When the reaction Ru(C6H6)(chd)* → Ru(cyclo[CCHCHCHCHCH])(chd)* + H* on Ru(10-15) (chd: 1,3-cyclohexadiene) is calculated with RPBE//rev-vdW-DF2 (remark: this method puts whole depositions too far uphill), the energy change of the surface reaction, each species adsorbed on its own is -1.90 eV.
We ran RPBE//rev-vdW-DF2 on the reaction Mo(CH2CHCH2)(Cp)* → Mo(CH2CHCH2)* + (Cp)* on Mo(110) (remark: this method puts whole depositions too far uphill) and found that its energy change of the surface reaction, each species adsorbed on its own is 0.15 eV.
When the reaction O-GaMe2* + O → O-GaMe(CH2)* + OH (hydrogen abstraction by a radical; following O-H* + GaMe3 → O-GaMe2* + CH4; the grafted Ga is bonded to one O and one OH of the surface) on (101) surface of α-cristobalite SiO2 with 4.9 Q³ silanols per nm² (1.63 nm² surface cell) is calculated with RPBE//r²SCAN+rVV10 (remark: not checked against measurements), the overall reaction energy ΔE (isolated reactants → isolated products) is -0.18 eV, the ΔE (separated reactants → adsorbed products, before desorption) is -0.07 eV and the volatile by-product desorption energy is -0.11 eV.
When NH3* + O* → NH2* + OH* on Si-terminated TaSi2(10-12) is calculated with RPBE//rev-vdW-DF2 (remark: not checked against measurements; the surface itself rearranges), the energy change of the surface reaction, each species adsorbed on its own is 0.05 eV.
When the reaction MoF6 → MoF5* + F* at a full inhibitor layer of bis(dimethylamino)dimethylsilane (bound by SiMe2(NMe2)2 → SiC4H12N* + C2H6N*; 1.3 per nm²), less one molecule per cell, on W (110), bare (1.48 nm² surface unit cell) is calculated with optB88-vdW//r²SCAN+rVV10 (remark: not checked against measurements), the ΔE_rxn (separated reactants → adsorbed products) is -5.13 eV.
We ran r²SCAN+rVV10//rev-vdW-DF2 on the decomposition of surface-bound CH3CHO to surface-bound CH3CO and hydrogen adatom on Rh(111) (remark: not checked against measurements; the slab's lower magnetic state isn't used) and found that its energy change of the surface reaction, each species adsorbed on its own is -0.70 eV.
When the reaction [C4H10N]* + Hf(NMe2)4 → NMe2* + [C4H10N]Hf(NMe2)3 (Hf(NMe2)4 = tetrakis(dimethylamido)hafnium) at a full inhibitor layer of butylamine (bound by BuNH2 + OH* → C4H10N* + H2O; 4.2 per nm²), less one molecule per cell, on amorphous HfO2 with 6.7 OH per nm² (1.19 nm² cell) is calculated with optB88-vdW//r²SCAN+rVV10 (remark: not checked against measurements; one patch of a glass that a learned potential made), the overall reaction energy, separated reactants to separated products is 0.44 eV.
When the reaction ZrCl4 → ZrCl3* + Cl* on pristine TiN(100) (1.16 nm² surface unit cell) is calculated with RPBE//r²SCAN+rVV10 (remark: not checked against measurements), the ΔE_rxn (separated reactants → adsorbed products) is -0.32 eV.
When the reaction Al(iPr-amd)(CH3)2* → Al(iPr-amd)(CH3)* + CH3* on Cu(111) (iPr-amd: N,N'-diisopropylacetamidinate) is calculated with RPBE//rev-vdW-DF2 (remark: this method puts whole depositions too far uphill), the energy change of the surface reaction, each species adsorbed on its own is 0.36 eV.